Calculations on the gas-phase reaction Ni(CO)3(NMe3) → Ni(CO)2(NMe3) + CO with a collision-limit estimate on PBE0-D3(BJ) (remark: not checked against measurements) yield a log10 of an upper bound on the high-pressure rate constant in s⁻¹ at 200 °C of 6.3, a log10 of an upper bound on the high-pressure rate constant in s⁻¹ at 300 °C of 8.5 and a log10 of an upper bound on the high-pressure rate constant in s⁻¹ at 400 °C of 10.1.

With a collision-limit estimate on ωB97M-V//PBE0-D3(BJ), we obtain for the gas-phase reaction Pd(acnac)2 → Pd(acnac) + acnac (acnac: 4-methylamino-3-penten-2-onato) (remark: not checked against measurements; unsure, as CCSD(T) disagrees) a log10 of an upper bound on the high-pressure rate constant in s⁻¹ at 200 °C of -15.9, a log10 of an upper bound on the high-pressure rate constant in s⁻¹ at 300 °C of -9.3 and a log10 of an upper bound on the high-pressure rate constant in s⁻¹ at 400 °C of -4.6.

Calculations on the gas-phase reaction TaCl4(OSiH3) → TaCl3(OSiH3) + Cl with a collision-limit estimate on ωB97M-V//PBE0-D3(BJ) (remark: not checked against measurements) yield a log10 of an upper bound on the high-pressure rate constant in s⁻¹ at 200 °C of -23.0, a log10 of an upper bound on the high-pressure rate constant in s⁻¹ at 300 °C of -16.0 and a log10 of an upper bound on the high-pressure rate constant in s⁻¹ at 400 °C of -11.0.

Calculations on the gas-phase reaction WCl2(NMe2)4 → WCl2(NMe2)3 + NMe2 with a collision-limit estimate on PBE0-D3(BJ) (remark: not checked against measurements) yield a log10 of an upper bound on the high-pressure rate constant in s⁻¹ at 200 °C of 1.7, a log10 of an upper bound on the high-pressure rate constant in s⁻¹ at 300 °C of 4.8 and a log10 of an upper bound on the high-pressure rate constant in s⁻¹ at 400 °C of 7.1.

With a collision-limit estimate on ωB97M(2)//PBE0-D3(BJ), we obtain for the gas-phase reaction GaHI2 → GaI2 + H (remark: not checked against measurements) a log10 of an upper bound on the high-pressure rate constant in s⁻¹ at 200 °C of -16.9, a log10 of an upper bound on the high-pressure rate constant in s⁻¹ at 300 °C of -11.1 and a log10 of an upper bound on the high-pressure rate constant in s⁻¹ at 400 °C of -7.0.

With a collision-limit estimate on r2SCAN-D4//PBE0-D3(BJ), we obtain for the gas-phase reaction Hf(CF3)(OMe)3 → Hf(OMe)3 + CF3 (remark: not checked against measurements) a log10 of an upper bound on the high-pressure rate constant in s⁻¹ at 200 °C of -13.2, a log10 of an upper bound on the high-pressure rate constant in s⁻¹ at 300 °C of -7.2 and a log10 of an upper bound on the high-pressure rate constant in s⁻¹ at 400 °C of -3.0.

With a collision-limit estimate on ωB97M(2)//PBE0-D3(BJ), we obtain for the gas-phase reaction As(CF3)Cl2 → AsCl2 + CF3 (remark: not checked against measurements) a log10 of an upper bound on the high-pressure rate constant in s⁻¹ at 200 °C of -7.4, a log10 of an upper bound on the high-pressure rate constant in s⁻¹ at 300 °C of -2.8 and a log10 of an upper bound on the high-pressure rate constant in s⁻¹ at 400 °C of 0.4.

Calculations on the gas-phase reaction Pt(guan)2 → Pt(guan) + guan (guan: N,N'-diisopropyl-2-dimethylamidoguanidinato) with a collision-limit estimate on ωB97M-V//PBE0-D3(BJ) (remark: not checked against measurements) yield a log10 of an upper bound on the high-pressure rate constant in s⁻¹ at 200 °C of -27.5, a log10 of an upper bound on the high-pressure rate constant in s⁻¹ at 300 °C of -18.8 and a log10 of an upper bound on the high-pressure rate constant in s⁻¹ at 400 °C of -12.7.